* elemental silicon-I, technetium interstitial (Tc_i), charge -1, spin 1, about Td symmetry, nucleus: Si with 4 Si at 2.36 Å, 6.08 Å from the atom with the most spin, mean of 24 alike: DFT-HSE06 (remark: sensitive to the k-mesh) net spin on the atom (in its Voronoi cell) 0.003 electrons, net p spin on the atom (in its PAW sphere) 0.001 electrons
* 4H-carborundum (P6_3mc), boron-for-carbon substitution (B_C), 4H polytype, charge +1, spin 1, on the quasi-cubic site of C, about Cs symmetry, nucleus: Si with 3 C at 1.87 to 1.88 Å and 1 B at 2.01 Å, 2.01 Å from the atom with the most spin: DFT-HSE06 (remark: the ground state is unsure) net spin on the atom (in its Voronoi cell) 0.086 electrons, net p spin on the atom (in its PAW sphere) 0.045 electrons, net d spin on the atom (in its PAW sphere) 0.019 electrons
* beta-Si3N4 (P63/m), C on Si's site next to C on Si's site, charge +1, spin 1/2, about Cs symmetry, nucleus: Si with 4 N at 1.71 to 1.77 Å, 3.95 Å from the atom with the most spin, mean of 2 alike: DFT-HSE06 net spin on the atom (in its Voronoi cell) 0.003 electrons, net p spin on the atom (in its PAW sphere) 0.001 electrons, net d spin on the atom (in its PAW sphere) 0.001 electrons
* alpha-quartz silicon(IV) oxide (P3_221), osmium-for-silicon substitution (Os_Si), charge +1, spin 1/2, about C2 symmetry, nucleus: Si with 4 O at 1.59 to 1.67 Å, 3.18 Å from the atom with the most spin, mean of 2 alike: r2SCAN on HSE06 geometries net spin on the atom (in its Voronoi cell) 0.003 electrons
* sapphire (aluminium oxide), zinc-for-aluminum substitution (Zn_Al), charge +1, spin 1, about C3 symmetry, nucleus: Al with 6 O at 1.84 to 1.98 Å, 1.9 Å from the atom with the most spin, mean of 3 alike: PBEsol on HSE06 geometries net spin on the atom (in its Voronoi cell) -0.001 electrons
* rutile tin(IV) oxide, aluminum-for-tin substitution (Al_Sn), charge +1, spin 1, about C1 symmetry, nucleus: Sn with 6 O at 2.06 to 2.09 Å, 3.68 Å from the atom with the most spin: DD-PBE0 on HSE06 geometries net spin on the atom (in its Voronoi cell) -0.001 electrons
* monoclinic HfO2 (P21/c), La on Hf's site, charge +1, spin 1, about C1 symmetry, nucleus: Hf with 7 O at 2.02 to 2.29 Å, 3.92 Å from the atom with the most spin: DFT-HSE06 (remark: a lower, rearranged state exists) net spin on the atom (in its Voronoi cell) 0.005 electrons, net p spin on the atom (in its PAW sphere) 0.002 electrons, net d spin on the atom (in its PAW sphere) 0.002 electrons
* rutile TiO2 (P42/mnm), Cu on Ti's site, charge -1, spin 1, about D2h symmetry, nucleus: Ti with 6 O at 1.90 to 1.99 Å, 2.92 Å from the atom with the most spin, mean of 2 alike: PBEsol on HSE06 geometries net spin on the atom (in its Voronoi cell) 0.001 electrons
* InGaZnO4 (P2/m), Pt on Ga's site, Ga and Zn ordered in rows, charge 0, spin 1/2, about Cs symmetry, nucleus: Pt with 5 O at 2.02 to 2.18 Å, part of the defect and with the most spin: PBEsol on HSE06 geometries net spin on the atom (in its Voronoi cell) 0.507 electrons
* bixbyite In2O3 (Ia-3), Mg on In's site, charge 0, spin 1/2, on the In site with 6 O at a mean 2.19 Å, about C2 symmetry, nucleus: Mg with 6 O at 2.09 to 2.17 Å, part of the defect, 2.09 Å from the atom with the most spin: r2SCAN on HSE06 geometries (remark: a lower, rearranged state exists) net spin on the atom (in its Voronoi cell) -0.007 electrons
* baddeleyite (zirconium oxide), arsenic-for-zirconium substitution (As_Zr), charge -2, spin 1/2, about C1 symmetry, nucleus: O with 3 Zr at 2.06 to 2.17 Å, 3.34 Å from the atom with the most spin: r2SCAN on HSE06 geometries (remark: this charge is never the stable one) net spin on the atom (in its Voronoi cell) 0.034 electrons